Compound	Space group	Case	Method	Remark	Result
isolated Au atom on a single MoS2 layer	-	-	transition-state theory on PBEsol	the same calculation in r2SCAN+rVV10 missed its lab check on barriers; the prefactor is assumed, and may be tenfold off; only a scale, as the barrier is under 3 kT	adatom hop rate per path along the easy diffusion direction at 25 °C 2.3e+12 s⁻¹; adatom hop rate per path along the easy diffusion direction at 100 °C 3.6e+12 s⁻¹; adatom hop rate per path along the easy diffusion direction at 250 °C 6.3e+12 s⁻¹; adatom hop rate per path along the easy diffusion direction at 400 °C 9.1e+12 s⁻¹
beta-Si3N4	P63/m	vanadium (V, which isn't a vacancy) on Si's site, in its lowest form at each charge	hybrid DFT (HSE06)	the supercell may bias an open shell's anisotropy; not checked against measurements	sensitivity of the defect formation energy to biaxial tensile strain in the (001) plane, charge state -1, electron chemical potential at the VBM -167 meV/%; strain derivative of the defect formation energy for uniaxial stress along [100] (tensile strain positive), charge state -1, EF at the VBM, minimum over defect orientations -94 meV/%; strain coefficient of the formation energy (tension positive) for uniaxial loading along [100] with free lateral relaxation, most positive over orientations, charge -1, Fermi level at EV -17 meV/%
amorphous InGaZnO_x (In/Ga/Zn molar ratio 4/2/3)	-	Zn atom (bonded to 4 O at 1.94 to 2.06 Å), pristine structure from quench run 3	LAK on r²SCAN geometries	such values missed their lab check; a learned potential made the glass	⁶⁷Zn quadrupolar coupling constant C_Q 28.3 MHz
CaCu4P2	P4_2/mnm, #136	structure optimized with r2SCAN	PBEsol + Boltzmann transport with a constant relaxation time	the same calculation in r2SCAN missed its lab check on Hall coefficients for a constant mean free path; so anisotropic that a polycrystal's value can lie far from the mean	295 K ordinary Hall coeff. (low field, B along a, − for electrons, + for holes) 4.04 ×10⁻¹⁰ m³/C; RH (ordinary, B → 0, B ∥ c, T = 295 K, negative if electron-like) -19.1 ×10⁻¹⁰ m³/C; ordinary Hall coefficient R0 in the weak-field limit at 295 K, averaged over directions (negative for electron-like carriers) -3.67 ×10⁻¹⁰ m³/C
gaseous BHF2	-	name: difluoroborane	binary-encounter-Bethe (BEB) theory on Hartree-Fock orbitals with an ωB97M-V threshold	not checked against measurements	maximum total electron ionization cross section σ_max 3.69 Å²; electron energy at the peak of the ionisation cross section 112 eV
gaseous TiCl3(NEtMe)	-	name: trichloro(ethylmethylamido)titanium	ωB97M-V//ωB97X-D3(BJ)	not checked against measurements	IE_v 9.32 eV; vertical electron affinity 1.72 eV; electron affinity (adiabatic) 2.32 eV; first VDE of the corresponding monoanion 2.73 eV
polar orthorhombic (Pca21) ZrO2 with Mg on 3.12% of the cation sites and compensating vacancies on 1.56% of the O sites	-	Zr31MgO63 SQS (one configuration), (001) film, in-plane strain +3% biaxial, single domain, long axis labelled 1, polarization axis labelled 3 with its sense taken from the fluorite parent	DFT (LDA)	not checked against measurements	elastic constant C44 74 GPa; elastic constant C55 60 GPa; elastic constant C66 89 GPa
the gas-phase dissociative electron attachment e⁻ + Zr(SiH3)(OMe)3 → Zr(SiH3)(OMe)2⁻ + OCH3	-	-	ωB97M-V//ωB97X-D3(BJ)	not checked against measurements; a ground state's spin is unsure	thermochemical threshold at 0 K 4.46 eV